DFT results

When the (001) Cr₂V surface (space group I4/mmm, tetragonal) (12.9 Å slab) is calculated with PBEsol, the electronic DOS in a window of about ±0.2 eV centered on the Fermi energy is 0.661 states/eV per atom, the spin polarization P close to the Fermi level is 5.30 % and the maximum site-projected spin moment is 1.999 μB.
When Sn₃InPt₂Sr₂ (space group Cm, monoclinic) is calculated with r²SCAN+SOC (remark: doubtful: it includes the strain energy of another functional's geometry), the formation enthalpy is -0.78 eV atom⁻¹.
We ran r²SCAN on a neutral vacant Mg site (Va_Mg) in LaMg₂Ca (space group Fm3̄m, cubic) (32-atom supercell) and found that its electronic DOS in a window of about ±0.4 eV centered on the Fermi energy is 0.854 states/eV per atom.
When a neutral vacant I site (Va_I) (3-fold site) in EuI₂ (space group Pbca, orthorhombic) (24-atom cell, I-rich growth conditions) is calculated with PBEsol, the formation energy is 3.64 eV.
When a neutral vacant Au site (Va_Au) (4-fold site) in Al₄InAu₃Ca₂ (space group P4̄m2, tetragonal) (30-atom supercell) is calculated with rMS-RPBEl, the electronic DOS in a window of about ±0.4 eV centered on the Fermi energy is 0.424 states/eV per atom.
We ran PBEsol on V11Ru (space group Immm) and found that its volume per atom is 12.9 Å3/atom.
We ran r²SCAN on a neutral Ga-on-Pt antisite defect (Ga_Pt) (11-fold site) in GaPt₅P (space group P4/mmm, tetragonal) (28 atoms per supercell, pure elements as reference) and found that its formation energy is 0.70 eV.
We ran PBEsol on a neutral vacant Au site (Va_Au) in AuPtBaAs₂ (space group P4/nmm, tetragonal) (30-atom supercell) and found that its electronic DOS in a window of about ±0.4 eV centered on the Fermi energy is 0.345 states/eV per atom.
When Al₂Au₂MgBa (space group P3̄m1, trigonal) is calculated with mBEEF (remark: doubtful: it includes the strain energy of another functional's geometry), the formation enthalpy is -0.73 eV atom⁻¹.
We ran HSE06 on the (112̄0) Y₂CS surface (space group P6₃/mmc, hexagonal) (7.3 Å slab) and found that its conduction band minimum below the vacuum level is 1.97 eV.
When the (100) AlAu₂Ca₂ surface (space group C2/c, monoclinic) (9.8 Å slab) is calculated with r²SCAN, the surface energy γ is 0.66 J/m².
We ran OFR2 on Sc5SiS5 (space group C2/m) and found that its calculated band-gap energy is 0.00 eV.
We ran PET-MAD-S 1.6 (machine-learned potential) on Cd at the Hg position (Cd_Hg) in SnHgAg₂Se₂Te₂ (space group Fmm2, orthorhombic) (site fraction 1/4) and found that its substitution energy E_sub is -0.87 eV.
When P at the O position (P_O) in 2H-CuScO₂ (site fraction 1/16) is calculated with PBEsol+U, the net spin magnetization integrated over the cell is 1 μB and the maximum site-projected spin moment is 0.441 μB.
When the (010) surface of Y2IrSi (space group Amm2) (4.1 Å film) is calculated with r²SCAN, the surface energy γ is 1.39 J/m².
We ran TASK on SbTeCl (space group P3m1) and found that its harmonic average of the effective mass of holes over crystal directions is 0.885 m0.
When the (101) Au₂PtMg₃ surface (space group P4/mmm, tetragonal) (12.1 Å slab) is calculated with PBEsol, the E_vac − EF is 3.86 eV.
We ran SOGGA on a neutral Ge vacancy (4-fold site) in Fe2Ge3 (space group P-4c2) (40-atom cell) and found that its net spin magnetization integrated over the cell is 3.926 μB and its maximum site-projected spin moment is 1.656 μB.
We ran PBEsol on Co₂TiZr₂Si₃ (space group Cmc2₁, orthorhombic) and found that its formation enthalpy is -0.91 eV atom⁻¹.
We ran HSE06 on TiNi3Ge2 (space group P63/mmc) and found that its electronic DOS in a window of about ±0.4 eV centered on the Fermi energy is 0.477 states/eV per atom.
We ran r²SCAN on a neutral vacant Sn site (Va_Sn) in SnCuScS₃ (space group Cmc2₁, orthorhombic) (36 atoms per supercell, pure elements as reference) and found that its formation energy is 1.05 eV.
We ran BEEF-vdW on the (010) InZnAgSe₃ surface (space group Cm, monoclinic) (8.3 Å slab) (remark: doubtful: it includes the strain energy of another functional's geometry) and found that its surface energy γ is 0.29 J/m².
We ran rVV10 on a 2D slab of MoNbSe₃Te (space group Pmn2₁, orthorhombic) (2 layers thick) and found that its electronic DOS in a window of about ±0.2 eV centered on the Fermi energy is 0.885 states/eV per atom.
When ordered Ba₀.₅Sr₀.₅Te (space group R3̄m, rhombohedral) is calculated with r²SCAN, the volume per atom is 40.8 Å3/atom.